Calculations on the reaction 2 CH3SO3* → C2H6SO3* + SO3* at a full inhibitor layer of methanesulfonic acid (bound by MeSO3H → CH3SO3* + ½ H2; 5.6 per nm²) on TiN(100) (clean surface) (cell footprint 1.78 nm²) with transition-state theory on r²SCAN+rVV10 (remark: this method missed its lab check on layers' densities and losses; faster ways of decomposing weren't searched; other bonds change too; the product can fall back, so it assumes a further step that takes 1 s; the products may lie far above their lowest places; with estimated vibrations) yield a base-10 logarithm of the per-site net rate in s⁻¹ at 150 °C, assuming no competing reactions of -26.7, a base-10 logarithm of the per-site net rate in s⁻¹ at 250 °C, assuming no competing reactions of -21.5, a base-10 logarithm of the per-site net rate in s⁻¹ at 350 °C, assuming no competing reactions of -18.0 and a base-10 logarithm of the per-site net rate in s⁻¹ at 450 °C, assuming no competing reactions of -15.5. With optB88-vdW//r²SCAN+rVV10, we obtain for the reaction Hf(NMe2)4 → Hf(NMe2)3* + NMe2* (Hf(NMe2)4 = tetrakis(dimethylamido)hafnium) at a full inhibitor layer of CF3C2H4SH (bound by CF3C2H4SH → C3H4SF3* + ½ H2; 5.7 per nm²) on clean ruthenium (0001) surface (cell footprint 1.57 nm²) (remark: not checked against measurements; a surface atom is drawn up, over an unknown barrier; from a constrained structure, not a true saddle; the inhibitors move aside, over an unknown barrier) an apparent activation energy relative to the separated reactants of 6.46 eV, a ΔE‡ (from the adsorbed state) of 7.19 eV and a change in transition-state energy on inhibition, inhibited minus uninhibited, most favourable site on each surface of 9.02 eV. With transition-state theory on ωB97M-V//r²SCAN+rVV10, we obtain for the reaction O-H* + HfCpCl3 → O-HfCl3* + CpH (HfCpCl3 = trichloro(cyclopentadienyl)hafnium) at a full inhibitor layer of acetic acid (bound by AcOH + OH* → C2H3O2* + H2O; 6.7 per nm²), less one molecule per cell, on a-HfO₂ slab with 6.7 surface OH per nm² (in-plane cell area 1.19 nm², pressure of the gas 10 Pa) (remark: not checked against measurements; a lower path may exist; a surface atom is drawn up, over an unknown barrier; an unconfirmed saddle; one patch of a glass that a learned potential made; the top may be a constrained point on the way into the layer; with estimated vibrations) an Arrhenius activation energy of the surface reaction starting from the adsorbed state at 250 °C of 2.19 eV, a log k (base 10, k in s⁻¹) for the surface reaction from the adsorbed state at 250 °C of -8.0, a log10 of the backward rate constant (s⁻¹) at 250 °C of 0.1 and a log10 of the probability of reaction per gas-surface collision at 250 °C of -13.8. Calculations on the reaction O-[C3H9Si]* + Ru(EtCp)(NC4H4) → O-Ru(NC4H4)* + [C3H9Si]EtCp (Ru(EtCp)(NC4H4) = (ethylcyclopentadienyl)(pyrrolyl)ruthenium) at a full inhibitor layer of (dimethylamino)trimethylsilane (bound by SiMe3(NMe2) + H* → SiC3H9* + C2H7N; 2.8 per nm²) on a-SiO₂ slab with 4.1 surface OH per nm² (in-plane cell area 1.45 nm², pressure of the gas 10 Pa) with transition-state theory on optB88-vdW//r²SCAN+rVV10 (remark: not checked against measurements; from a constrained structure, not a true saddle; one patch of a glass that a learned potential made; the final products' energy is unknown; the slab has a lower form; with estimated vibrations) yield a base-10 logarithm of the per-site net rate in s⁻¹ at 150 °C, assuming no competing reactions of -46.9, a base-10 logarithm of the per-site net rate in s⁻¹ at 250 °C, assuming no competing reactions of -38.3 and a base-10 logarithm of the per-site net rate in s⁻¹ at 350 °C, assuming no competing reactions of -32.5. Calculations on the reaction [C4H9S]* + Mo(NMe2)4 → NMe2* + [C4H9S]Mo(NMe2)3 (Mo(NMe2)4 = tetrakis(dimethylamido)molybdenum) at a full inhibitor layer of butanethiol (bound by BuSH → C4H9S* + ½ H2; 6.1 per nm²) on clean tungsten (110) surface (in-plane cell area 1.48 nm², pressure of the gas 10 Pa) with transition-state theory on rev-vdW-DF2//r²SCAN+rVV10 (remark: not checked against measurements; a structure isn't fully relaxed; an inhibitor lifts off the surface, over an unknown barrier; from a constrained structure, not a true saddle; its electronic state is in doubt; the final products' energy is unknown; with estimated vibrations) yield a base-10 logarithm of the per-site net rate in s⁻¹ at 150 °C, assuming no competing reactions of -100.0, a base-10 logarithm of the per-site net rate in s⁻¹ at 250 °C, assuming no competing reactions of -82.1 and a base-10 logarithm of the per-site net rate in s⁻¹ at 350 °C, assuming no competing reactions of -69.9. With transition-state theory on r²SCAN+rVV10, we obtain for the reaction HfCp(NMe2)3 → Hf(C5H5)(NMe2)2* + NMe2* (HfCp(NMe2)3 = (cyclopentadienyl)tris(dimethylamido)hafnium) at a full inhibitor layer of butanoic acid (bound by nPrCOOH → C4H7O2* + ½ H2; 6.1 per nm²), less one molecule per cell, on clean copper (111) surface (in-plane cell area 1.48 nm², pressure of the gas 10 Pa) (remark: not checked against measurements; a higher saddle may lie on the way; a surface atom is drawn up, over an unknown barrier; an unconfirmed saddle; with estimated vibrations) a base-10 logarithm of the Arrhenius A factor for reaction from the adsorbed precursor state in s⁻¹ at 250 °C of 9.8 and a log k (base 10, k in s⁻¹) for the surface reaction from the adsorbed state at 250 °C of -23.1. Calculations on a full inhibitor layer of iodoethane (bound by EtI → C2H5* + I*) on clean molybdenum (110) surface (grafting density 2.6 molecules/nm², 1.54 nm² simulation cell) with optB88-vdW//r²SCAN+rVV10 (remark: r2SCAN+rVV10 missed its lab check on layers' densities and losses) yield a mean ΔE_rxn per molecule of -3.26 eV.